Computed values

amorphous In-Ga-Zn oxide (In:Ga:Zn = 2:3:1), O atom (bonded to 2 In and 1 Ga; 3.21 Å from the defect) at an O vacancy holding one H (charge +1; as H on metal; the missing O was bonded to 2 In and 2 Ga; nearest metals Ga at 1.9 Å, Ga at 2.2 Å, In at 2.4 Å, In at 2.4 Å and Zn at 3.5 Å) by LAK on r2SCAN geometries (remark: such values missed their lab check; a learned potential made the glass) => quadrupole coupling C_Q of ¹⁷O 3.42 MHz
β-Si$_{3}$N$_{4}$(0001) with a NH$_{2}$ coverage of 6.0 nm⁻² and a NH coverage of 6.0 nm⁻², etch step (*N)2(*NH)Si(NH2) + HF(g) + H2O(g) → (*N)2(*NH)SiF + H2O(g) + NH3(g) (HF replacing NH2, with H2O as the proton's relay), 1.50 nm² cell by HSE06-D3(BJ)//r2SCAN+rVV10 (remark: not checked against measurements) => co-adsorption energy of both molecules before reaction (negative if bound) -1.37 eV, reaction energy (from the separated reactants to the separated products) -0.89 eV, reaction energy (from the separated reactants to the adsorbed products, before desorption) -1.76 eV, desorption energy of both gaseous products 0.86 eV
[Mn(SO$_{4}$)(H$_{2}$O)$_{5}$]+ in water, octahedral, quintet, ligand bound by 1 sulfuryl O; ligand, in any protonation state: sulfate by B3LYP-D4/C-PCM with no outer waters => highest harmonic wavenumber 3822 cm-1
bulk PdCl2 (space group Pnnm), etch reaction PdCl2(s) + 2 H2(g) → PdH2(g) + 2 HCl(g) by r2SCAN+rVV10 => overall reaction energy per atom removed 3.41 eV
In$_{2}$O$_{3}$(111) (bixbyite, clean surface), surface In atom (bonded to 5 O, and to Cl of the adsorbate; 1.3 Å below the adsorbate-free surface's top heavy atom) beside intact adsorbed MoO2Cl2, coverage 0.56 per nm² by HSE06 ΔSCF on r2SCAN+rVV10 geometries (remark: its lab check passed, but had no case like this; its calibration, in a metal, may not carry over; at best metastable, as a reacted form is lower) => core-level In 3d5/2 binding energy (from the vacuum level of the adsorbate-free surface, calibrated to one measured line) 449.93 eV
RhAl (space group Pm-3m, #221), randomly distributed substitutional F on Rh sites, 11.8 per 100 lattice sites, or 24% of the Rh sites by GGA-PBEsol (remark: the lattice partly rebuilt itself on relaxing) => typical distance from F to the nearest F 2.35 Å, typical distance from F to the nearest Rh 2.77 Å, typical distance from F to the nearest Al 1.89 Å, typical distance from Rh to the nearest Rh 2.91 Å, typical distance from Rh to the nearest Al 2.51 Å, typical distance from Al to the nearest Al 2.88 Å
MgO, substitutional Hf on the Mg site, net spin 0 μB at charge +2 and 1 μB at charge +1 by HSE06 => transition level above valence band (+2/+1) 5.56 eV, transition level below conduction band (+2/+1) 0.98 eV
Ta2C (space group P-3m1), F migration by the interstitial mechanism by PBEsol on rescaled r2SCAN geometries (remark: not checked against measurements) => migration barrier for diffusion in three dimensions (without zero-point energy) 5.20 eV, migration barrier for diffusion in three dimensions (with zero-point energy from r2SCAN) 5.19 eV